Calculated properties

1. AlB5N6 [Pm]: DFT-LDA calculated band gap 1.95 eV